Computed values

tetragonal Sr2Pd4As3Bi in P-4m2 / PET-MAD-S 1.6 (machine-learned potential) / VRH shear modulus G: 26.82 GPa / polycrystalline Young's modulus (Hill): 72.93 GPa / C11: 122.4 GPa / C12: 54.82 GPa / C13: 76.99 GPa / C33: 120.9 GPa
TaNb2 in Fd-3m / PET-OMat-S (machine-learned potential) / E_f: 0.15 eV atom⁻¹
cubic ZrCo5 in F-43m / PBEsol+SOC / net magnetization: 1.08 Bohr magnetons per atom
monoclinic BeP2 in P2_1/c / GGA-PBEsol / orientationally averaged effective hole mass (harmonic average): 0.412 m0
rhombohedral LaTlSe2 in R-3m / r²SCAN / cell volume per atom: 32.4 Å^3/atom
Sr3Ga3Ge2NbO14 in P321 / MACE-MPA-0 (machine-learned potential) / E_f: -2.48 eV atom⁻¹
NbPt2 in Fd-3m / GGA-PBEsol / DOS near E_F (about ±0.2 eV): 1.101 states/eV per atom / VRH shear modulus G: 129.9 GPa / polycrystalline Young's modulus (Hill): 335.3 GPa / C11: 389.6 GPa / C12: 205.6 GPa / C44: 163.7 GPa
Ti2Co3Al in P4/mmm, -0.75% biaxial strain in the (001) plane / GGA-PBEsol / cell volume per atom: 12.2 Å^3/atom
cubic Hf3Sn in Pm-3n / GGA-PBEsol / bulk modulus K: 120 GPa
rhombohedral Mg2HfGeO6 in R3 / MN12-SX / calculated VBM–CBM gap: 5.87 eV
trigonal CoPt2Ni9 in P-3m1 / SOGGA11 / DOS near E_F (about ±0.4 eV): 1.528 states/eV per atom / DOS spin polarization near E_F: -53.37 % / largest single-site spin moment (m_max): 1.788 μ_B
orthorhombic Sc2AuAg in Pmma / PET-OMAD-S (machine-learned potential) / VRH shear modulus G: 36.54 GPa / polycrystalline Young's modulus (Hill): 95.98 GPa / Poisson's ratio ν_H in the Hill approximation: 0.313 / speed of sound (longitudinal, polycrystalline): 3.999 km s⁻¹ / transverse sound velocity v_t of the polycrystalline aggregate: 2.085 km s⁻¹ / elastic-constant Debye temperature T_D: 258.1 K